First-principles data

Compound & Symmetry & Case & Theory & Remark & Result & observed \\
\hline
Ga$_5$As$_4$Sb & Cm, #8 & - & GGA-PBEsol & - & lowest optical phonon at the zone centre (negative if imaginary) 52.94 cm⁻¹ & - \\
WSSe & R3m, #160 & 2D slab, 3 monolayers & PBE+D3(BJ) & doubtful & electron affinity 3.27 eV & - \\
NiSi & Pmmn & (010) surface, 6.5 Å film & GGA-PBEsol & - & work function 4.90 eV & NiSi (Pnma): work function 4.84 eV (approximate value) \\
TiO$_2$-II & Pbcn, #60 & (001) slab, film thickness 7.3 Å & GGA-PBEsol & - & mean distance to the nearest neighbour 1.847 Å; distance between the film's outermost nuclei 6.397 Å; shortest distance between two atoms 1.789 Å & - \\
TaNbAsP & Imm2 & (100) surface, 8.4 Å film & GGA-PBEsol & - & surface energy 2.71 J/m2 & - \\
AlN & Fm-3m, #225 & (110) slab, film thickness 21.5 Å & HSE06 hybrid DFT & - & ionization potential 5.44 eV & AlN (P63mc): ionisation energy 9.5 eV (air-exposed epitaxial film, unchanged after sputter and anneal, synchrotron ARUPS) \\
SnGe2SiO8 & Pm & - & r2SCAN meta-GGA & - & volume 9.6 Å³/atom & - \\
Ni2SbPS6 & P31m & sheet, 2 layers & DFT-LDA & - & largest spin moment on one atom 0.004 μB & - \\
In4AlP5 & Imm2 & - & PET-OMAD-S (machine-learned potential) & - & formation energy -0.27 eV/atom & - \\
CuInSe2 & R3m & - & PET-MAD-S 1.6 (machine-learned potential) & - & elastic constant C44 13.22 GPa & - \\
MoS$_2$ & - & W$_{Mo}$ center in a sheet, site fraction 1/12 & HSE06@PBE & - & electron affinity 3.87 eV & - \\
CsTlP$_2$S$_6$ & Imm2, #44 & - & PET-OMat-S (machine-learned potential) & doubtful: it relaxed to a cell whose proportions differ from the given one's by over 8% & formation energy -0.54 eV/atom & - \\